Calculated properties

When the transition state of the gas-phase protolysis Rh(CH2CHCHCH2)Cp + HI → Rh(CH2CHCHCH2)I + CpH (reaction path with 2S+1 = 1) is calculated with ωB97X-D3(BJ), the r(Rh–C) for the bond being broken is 2.20 angstrom, the breaking-bond Rh-C MBO is 1.89, the r(H–I) for the bond being broken is 2.32 angstrom, the breaking-bond H-I MBO is 0.34, the incipient Rh–I bond distance is 3.88 angstrom and the Mayer bond order (MBO) of the Rh–I bond being formed is 0.07.
We ran DFT-HSE06 on F on O's site next to Ti on Hf's site in monoclinic HfO2 (space group P21/c) (charge 0, spin 1/2, on the O site with 3 Hf at a mean 2.08 Å, about C1 symmetry, nucleus: Hf with 7 O at 2.04 to 2.25 Å, 3.32 Å from the atom with the most spin) (remark: hardly checked against measurements for such a metal; the isotropic part lacks core polarization) and found that its ¹⁷⁷Hf A-tensor eigenvalue of smallest magnitude is 5.51 MHz, its ¹⁷⁷Hf A-tensor eigenvalue of intermediate magnitude is 5.73 MHz and its largest-magnitude principal value of the ¹⁷⁷Hf hyperfine tensor is 6.37 MHz.
We ran DFT-r2SCAN on an O atom (bonded to 3 Ga; 3.55 Å from the defect) at an O vacancy (charge +2; the missing O was bonded to 3 Ga; nearest metals Ga at 2.2 Å, Ga at 2.3 Å, Ga at 2.4 Å, Ga at 2.9 Å and Ga at 3.3 Å) in a-Ga-Zn-O (cation ratio Ga:Zn = 5:1) (remark: not checked against measurements; a learned potential made the glass; without the cell's charged background, about 0.2 eV higher per unit of positive charge; with the core hole its sign may differ) and found that its O 1s binding energy shift without final-state effects, relative to the O average in the defect-free film is 0.65 eV and its O 1s binding energy shift in the initial-state approximation, relative to the same atom without the defect is 0.14 eV.
When a single Sn atom adsorbed at the B step edge (triangular microfacet) of Cu(111) is calculated with transition-state theory on PBEsol with r2SCAN+rVV10's prefactor (remark: the same calculation in r2SCAN+rVV10 missed its lab check on barriers; the prefactor is assumed, and may be tenfold off; only a scale, as the barrier is under 3 kT), the rate constant k(250 °C) per path for descent of the step by the exchange mechanism is 1.3e+11 s⁻¹ and the rate constant k(400 °C) per path for descent of the step by the exchange mechanism is 2.1e+11 s⁻¹.
We ran rev-vdW-DF2 on an ordered monolayer of the thiol C6HF5S (R-SH → RS* + ½ H2, R = pentafluorophenyl) on clean RuAl(110) surface (grafting density 3.99 molecules/nm², 2 per simulation cell) (remark: r2SCAN+rVV10's magnetism here may be an artefact; a packing with broken molecules is lower, so the layer may not last) and found that its mean number of surface anchoring bonds is 2 per molecule and its bond length ⟨r(S_mol–Ru_surf)⟩ is 2.31 angstrom.
We ran r2SCAN+rVV10 on a wurtzite ZnO (101̄0) slab model (space group P63mc, 6 cation layers, no substrate) (2×1 surface cell, unpassivated, 2 N substituting O plus 1 O vacancy per 34 Å² cell, dopants in the outermost cation layer) (remark: not checked against measurements) and found that its mean cation coordination number of N is 4, its average N bond length is 1.890 angstrom, its ⟨q_Bader⟩ of N is -1.44 e, its nearest-neighbor N–N distance is 3.05 angstrom, its shortest N–V_O distance is 3.20 angstrom and its avg. bond-vector change (far from dopants) is 0.01 angstrom.
When the band of the Si-O stretch of O bonded to Hf and Si (mixed with the Hf-O stretch of O bonded to Hf and Si; one mode per cell) at the reacting site after the step O-HfCl3* + H2 → O-HfHCl2* + HCl (earlier: HfCl4 binds at O-H and loses Cl as HCl) on α-cristobalite SiO₂(101) surface with 4.9 single silanol groups per nm² (computational cell 1.6 nm² in area) is calculated with DFT-PBEsol (remark: the product may have lower forms), the average interatomic distance in the bonds that stretch is 1.629 angstrom.
When Ti(C₆H₆)₂/SiCl₄/H₂ thermal ALD of TiSi₂ on Si/Ti-terminated C54-TiSi₂(131) (a < b < c axes) (doses: 10 Pa for 2 s then 100 Pa for 10 s then 100 Pa for 10 s, with 5 s purges) is calculated with a mean-field microkinetic model on r2SCAN+rVV10//rev-vdW-DF2 (worse than guessing on published processes) (remark: this model missed its lab check; the model has no sink for the precursor's carbon, so any that stays limits growth; self-limited growth, off the film's composition, with solid TiC favoured), the net Si atom uptake per ALD cycle at 300 °C is 0.16 atoms/nm² and the net Ti atom uptake per ALD cycle at 300 °C is 0.17 atoms/nm².
When Al-site Cu at the 30° As-core Shockley partial in aluminium arsenide (space group No. 216) (Burgers vector 1/6⟨112⟩, line along ⟨110⟩, glide plane (111), core structure: glide set, with its core atoms paired along the line, one defect per 16.1 Å of line) is calculated with HSE06 on r2SCAN geometries (remark: the same calculation in r2SCAN missed its lab check in Si; includes the potential of a charged line, which depends on the cell), the segregation energy to the dislocation with EF at VBM + 0.68 eV, sign chosen so that positive means attraction is 0.94 eV and the segregation energy to the dislocation with EF at VBM + 1.34 eV, sign chosen so that positive means attraction is 0.77 eV.
We ran RPBE on O diffusion along the Rh(111)/Si-terminated 3C-SiC(111) coincidence interface (lattices matched 4:3 by surface cells, in-plane rotation 30°, SiC lattice strained to fit by 0.7% and 0.7%) (remark: the same calculation in r2SCAN missed its lab check; an idealized interface) and found that its substitutional O energy relative to the most stable O site there is 0.00 eV and its relative stability of the O interstitial (energy above the lowest-energy O state there) is 0.09 eV.
We ran DFT-HSE06 on a missing oxygen atom with 2 added hydrogen atoms near the GaN(11̄00)/SiO₂ interface (d_int = 0.7 Å (in a-SiO₂, from interface #1)) (remark: one site in one model; one charge is only metastable; the passivant doesn't stay bonded at the defect; includes a wider rearrangement of the stack; this method missed its lab check) and found that its +4/+2 trap level above the GaN valence band edge is -0.01 eV and its +3/+2 trap level above the GaN valence band edge is -1.38 eV.
We ran DFT-r2SCAN on As interstitial at the Lomer dislocation in elemental silicon (space group No. 227) (Burgers vector 1/2⟨110⟩, line along ⟨110⟩, glide plane (001), core structure: 5/7 ring, one defect per 15.4 Å of line) (remark: the crystal between the cell's cores is strongly sheared) and found that its shortest interatomic distance to As at the core in charge state -1 is 2.26 angstrom, its q_Löwdin(As) at the dislocation core, defect charge q = -1 is -0.30 e, its distance r from the core center, most stable site, charge state -1 is 1.4 angstrom and its excess Voronoi volume of its most stable site in the clean dislocation core, for charge state -1 is 9.0 %.